DFT results

[DFT (PBEsol)] Sb_n cluster (n = 2) adsorbed on a 1T-phase PtSe₂ monolayer, not reacted with the substrate (remark: the same calculation in r2SCAN+rVV10 missed its lab check): energy of the non-flat (heaped or upright) geometry referenced to the flat-lying geometry = 0.30 eV